DFT results

r2SCAN predicts that Mg2CdSe3 [Cc] has a modulus of elasticity in shear of 17 GPa and a tensile modulus of 45 GPa.
r2SCAN gives tetragonal CsFe2As2 [I4/mmm, No. 139] a modulus of elasticity in shear of 25 GPa and a tensile modulus of 60 GPa.
r2SCAN gives rhombohedral Sc8ZrN6 [R-3, No. 148] a modulus of elasticity in shear of 78 GPa and a tensile modulus of 197 GPa.
r²SCAN+rVV10 predicts that tetragonal BiScO4 [I41md, No. 109] has a modulus of elasticity in shear of 75 GPa and a tensile modulus of 196 GPa.
r2SCAN predicts that tetragonal ZrNi4Ge2 [P42/mnm, No. 136] has a modulus of elasticity in shear of 75 GPa and a tensile modulus of 199 GPa.
r2SCAN gives tetragonal lutetium nickel borocarbide [I4/mmm, No. 139] a modulus of elasticity in shear of 85 GPa and a tensile modulus of 224 GPa.
r²SCAN+rVV10 gives triclinic BiZrO4 [P-1, No. 2] a modulus of elasticity in shear of 62 GPa and a tensile modulus of 164 GPa.
r²SCAN+U predicts that monoclinic Pr2CuFeO6 [P21/c, No. 14] has a modulus of elasticity in shear of 79 GPa and a tensile modulus of 206 GPa.
r²SCAN+rVV10 predicts that monoclinic ordered MoSe0.5S1.5 [P21/m, No. 11] has a modulus of elasticity in shear of 38 GPa and a tensile modulus of 92 GPa.
r²SCAN+rVV10 predicts that monoclinic CaY2Se2S2 [P2/m, No. 10] has a modulus of elasticity in shear of 34 GPa and a tensile modulus of 83 GPa.
r2SCAN predicts that tetragonal La2Mn3IrSi4 [P-4m2, No. 115] has a modulus of elasticity in shear of 69 GPa and a tensile modulus of 168 GPa.
r2SCAN gives monoclinic Tb2Fe12P7 [Pm, No. 6] a modulus of elasticity in shear of 80 GPa and a tensile modulus of 197 GPa.
r2SCAN predicts that orthorhombic Ag2CdSiS4 [Pmn21, No. 31] has a modulus of elasticity in shear of 16 GPa and a tensile modulus of 45 GPa.
r2SCAN predicts that orthorhombic Sr3Pd2Au3 [Cmcm, No. 63] has a modulus of elasticity in shear of 17 GPa and a tensile modulus of 46 GPa.
r2SCAN gives cubic BaPdO3 [Pm-3m, No. 221] a modulus of elasticity in shear of 68 GPa and a tensile modulus of 175 GPa.
r2SCAN predicts that CdZn3S4 [I-42m] has a modulus of elasticity in shear of 29 GPa and a tensile modulus of 78 GPa.